Computed values

crystal  space group  case  method  theoretical bandgap energy [eV]
Ca₂Ni  Cmcm, no. 63  -  r2SCAN  0.0
(100)-oriented MgH₂OCl₂ surface  Pnma, no. 62  8.8 Å film  HSE06  6.2
V4Ru3Co  P4/mmm  -  optPBE-vdW  0.0
Ca₂Au₂MgZn₃Ga₂  C2, no. 5  -  WC  0.0
Ca₂Rh₂SnSiN₂  P2₁/m, no. 11  -  r2SCAN+D3(BJ)  0.0
(110)-oriented Rh₂Pt surface  I4/mmm, no. 139  9.5 Å film  HSE06  0.0
(100)-oriented TaFeSi surface  Pnma, no. 62  6.1 Å film  HSE06  0.0
FeCoPd₂AsP  I2₁2₁2₁, no. 24  -  PBEsol  0.0
SrLaAsS  R3m  -  N12-SX  1.3
TaW₂S₃Se₃  Cm, no. 8  freestanding sheet, 3 layers  rVV10  0.0
(001)-oriented Ta₅Ru₆Cu surface  Immm, no. 71  19.7 Å film  HSE06  0.0
(100)-oriented ZrIrCu surface  Cmcm, no. 63  8.4 Å film  r2SCAN  0.0